Simulation summary

optB88-vdW//rev-vdW-DF2 predicts that H elimination from the cod ligand, Cu(hfac)(cod)* → Cu(cyclo[CCH2CH2CHCHCH2CH2CH])(hfac)* + H*, on Al-terminated θ-CuAl2(001) at a CH3CH(CH2)CH3 precoverage of 1.6 nm⁻² (1.83 nm² cell, cod: 1,5-cyclooctadiene, hfac: hexafluoroacetylacetonate) (remark: the same calculation in rev-vdW-DF2 missed its lab check on clean surfaces' barriers; the surface itself rearranges; an adsorbed state may be short-lived; it may split as it lands; the layer has a lower arrangement that the search missed; the barrier may be too high, as the path starts above the reactants' lowest state; the barrier may be too low, as DFT didn't follow the whole path) has an activation energy from the adsorbed reactant of 1.07 eV.
RPBE//rev-vdW-DF2 gives the reaction SiH3N(CH3)2* → N(CH3)2* + SiH3* on Ni/Si-terminated NiSi(111) precovered with 1.9 (Cp) per nm² (1.54 nm² cell) (remark: an adsorbed state may be short-lived; a lower path, on which other bonds change too, may exist; the reactant is unbound in this method, so this means little) an activation energy from the adsorbed reactant of 0.57 eV.
optB88-vdW//rev-vdW-DF2 predicts that the reaction Ir(CO)2* → Ir(CO)* + CO* on Si-terminated IrSi(011) (axes b < a < c) precovered with 15.3 Si per nm² (1.57 nm² cell) (remark: the same calculation in rev-vdW-DF2 missed its lab check on clean surfaces' barriers; the surface itself rearranges; the layer rearranges into a lower form than its reference; an adsorbed state may be short-lived; the barrier may be too high, as the path starts above the reactants' lowest state; the layer is metastable) has an activation energy from the adsorbed reactant of 1.03 eV and a reverse reaction barrier with respect to separately adsorbed products of 0.89 eV.
rev-vdW-DF2 predicts that Si3H8* → SiH3SiH2* + SiH3* over CsCl-type RuSi(110) terminated by Ru and Si, Si precoverage 14.4 nm⁻² (in-plane cell area 0.97 nm²) (remark: this method missed its lab check on clean surfaces' barriers) has an activation energy from the adsorbed reactant of 1.09 eV and an apparent activation barrier, referenced to the gas-phase reactant of 0.55 eV.
RPBE//rev-vdW-DF2 gives the reaction CCH2CHCCCHCHC* → CCHCHCCCHCHC* + H* on Ir(100) an activation energy from the adsorbed reactant of 0.89 eV.
optB88-vdW//rev-vdW-DF2 predicts that the reaction Si3H8* → SiH3SiH2* + SiH3* on Si-terminated NbSi2(10-12) precovered with 7.8 CH3 per nm² (1.53 nm² cell) (remark: the same calculation in rev-vdW-DF2 missed its lab check on clean surfaces' barriers; the surface itself rearranges; it may split as it lands; the saddle has no imaginary mode on a rigid slab; the layer rearranges into a higher form than its reference, and a lower one may exist; may include a further rebuilding of the surface; further bonds break past the saddle) has an activation energy from the adsorbed reactant of 1.40 eV.
r2SCAN+rVV10//rev-vdW-DF2 predicts that CH3CH(CH3)NCHCH3* → CH3CH(CH3)NCCH3* + H* on the Al-terminated Ni2Al3(10-11) surface (remark: the same calculation in rev-vdW-DF2 missed its lab check) has an activation energy from the adsorbed reactant of 0.51 eV and an apparent activation barrier, referenced to the gas-phase reactant of -1.85 eV.
r2SCAN+rVV10//rev-vdW-DF2 predicts that the reaction AlCl3* → AlCl2* + Cl* on Al/Ni-terminated NiAl(110) precovered with 1.2 iPr-amd per nm² (1.64 nm² cell, iPr-amd: N,N'-diisopropylacetamidinate) (remark: the same calculation in rev-vdW-DF2 missed its lab check on clean surfaces' barriers; the barrier may be too high, as the path starts above the reactants' lowest state) has an activation energy from the adsorbed reactant of 0.54 eV and an apparent activation barrier, referenced to the gas-phase reactant of -1.35 eV.
optB88-vdW//rev-vdW-DF2 predicts that the reaction MoCl4* → MoCl3* + Cl* on Mo(321) precovered with 7.2 CO per nm² (1.11 nm² cell) (remark: the same calculation in rev-vdW-DF2 missed its lab check on clean surfaces' barriers; the layer rearranges into a higher form than its reference, and a lower one may exist; only an estimate, as no saddle converged; further bonds break past the saddle) has an activation energy from the adsorbed reactant of 0.43 eV, an apparent activation barrier, referenced to the gas-phase reactant of -3.37 eV and an E_TS(covered) − E_TS(clean), both relative to the gas phase of 2.45 eV.
r2SCAN+rVV10//rev-vdW-DF2 predicts that the SiCl4* → SiCl3* + Cl* elementary reaction on Si-terminated PtSi ((011) facet, axes b < a < c) with an Pt precoverage of 10.1 per nm² (in-plane cell area 1.58 nm²) (remark: the same calculation in rev-vdW-DF2 missed its lab check on clean surfaces' barriers) has an activation energy from the adsorbed reactant of 0.22 eV and an apparent activation barrier, referenced to the gas-phase reactant of -0.59 eV.
rev-vdW-DF2 predicts that the reaction Sc(Me-amd)3* → Sc(CH3NC(CH3)NCH2)(Me-amd)2* + H* on Al/Sc-terminated Al3Sc(111) precovered with 6.9 H per nm² (2.03 nm² cell, Me-amd: N,N'-dimethylacetamidinate) (remark: this method missed its lab check on clean surfaces' barriers; the layer rearranges into a higher form than its reference, and a lower one may exist; the search may have missed a lower arrangement of the layer) has an activation energy from the adsorbed reactant of 1.16 eV and an apparent activation barrier, referenced to the gas-phase reactant of -0.83 eV.
optB88-vdW//rev-vdW-DF2 predicts that the reaction cyclo[CH(SiI3)CHCHCHCH]* → (Cp)* + SiI3* on Si-terminated HfSi(210) (axes b < c < a) (remark: the same calculation in rev-vdW-DF2 missed its lab check; it probably has a faster way to split; further bonds break past the saddle) has an activation energy from the adsorbed reactant of 0.44 eV and an apparent activation barrier, referenced to the gas-phase reactant of -2.24 eV.
optB88-vdW//rev-vdW-DF2 gives the reaction Ti(N(CH3)2)2Cl2* → Ti(N(CH3)2)Cl2* + N(CH3)2* on Al-terminated γ-TiAl(110) precovered with 7.3 Cl per nm² (in-plane cell area 1.37 nm²) (remark: the same calculation in rev-vdW-DF2 missed its lab check on clean surfaces' barriers; the surface itself rearranges; the layer rearranges into a lower form than its reference; the layer has a lower arrangement that the search missed; counts from the reactant's rearranged layer; the top may be too high, as its layer is in a higher form than the reactant's; the search may have missed a lower arrangement of the layer; may include a further rebuilding of the surface; the layer is metastable) an activation energy from the adsorbed reactant of 1.00 eV.
rev-vdW-DF2 gives the reaction MoBr* → Mo* + Br* on Mo/Si-terminated tetragonal MoSi2(110) (remark: this method missed its lab check; the saddle has no imaginary mode on a rigid slab) an activation energy from the adsorbed reactant of 0.83 eV.
optB88-vdW//rev-vdW-DF2 gives the reaction Ta(NH)I3* → Ta(HI)NI2* on N-terminated ε-TaN(10-11) (remark: the same calculation in rev-vdW-DF2 missed its lab check; a pose with a barely broken bond is lower; the path's real top is probably higher; only an estimate, as no saddle converged) an activation energy from the adsorbed reactant of 0.78 eV.
RPBE//rev-vdW-DF2 predicts that the loss of one H atom from a ligand of adsorbed Rh(acac)2 yielding Rh(CH3C(O)CHC(CH2)O)(acac)* and H* on Rh(100) (acac: acetylacetonate) has an activation energy from the adsorbed reactant of 0.24 eV.